crystal	space group	system	method	remark	isotropic part of the ¹¹⁵In hyperfine interaction [MHz]	b(¹¹⁵In) (A∥ = a + 2b) [MHz]
zinc-blende InP	-	Cd–Cd defect pair (Cd_{In}–Cd_{In}), charge -1, spin 1/2, about C2v symmetry, nucleus: In with 4 P at 2.55 to 2.57 Å, 6.4 Å from the atom with the most spin, mean of 2 alike	PBEsol on HSE06 geometries	probably depends on the cell's size; rough, as it's sensitive to the k-mesh; the isotropic part lacks core polarization	-12.3	4.57
bixbyite In2O3	Ia-3, no. 206	O–Mo defect pair (O_{i}–Mo_{In}), charge 0, spin 1/2, on the In site with 6 O at a mean 2.19 Å, about C1 symmetry, nucleus: In with 6 O at 2.13 to 2.24 Å, 3.42 Å from the atom with the most spin	r2SCAN on HSE06 geometries	the isotropic part lacks core polarization	234	2.90
wurtzite GaN	P63mc	In on Ga's site next to Mn on Ga's site, charge +1, spin 3/2, about C1 symmetry, nucleus: In with 4 N at 2.09 to 2.16 Å, part of the defect, 3.21 Å from the atom with the most spin	r2SCAN on HSE06 geometries	the isotropic part lacks core polarization	35.4	1.49
InGaZnO4	P2/m, no. 10	Os replacing Ga (Os_{Ga}), Ga and Zn ordered in rows, charge 0, spin 3/2, about Cs symmetry, nucleus: In with 6 O at 2.14 to 2.24 Å, 3.63 Å from the atom with the most spin, mean of 2 alike	DD-PBE0 on HSE06 geometries	rough, as it's sensitive to the k-mesh; the isotropic part lacks core polarization	15.4	0.98
baddeleyite-type HfO2	-	In–C defect pair (In_{Hf}–C_{O}), charge 0, spin 1/2, on the O site with 3 Hf at a mean 2.08 Å, about C1 symmetry, nucleus: In with 5 O at 2.05 to 2.42 Å and 1 C at 2.10 Å, part of the defect, 2.1 Å from the atom with the most spin	DD-PBE0 on HSE06 geometries	the isotropic part lacks core polarization	-354	6.79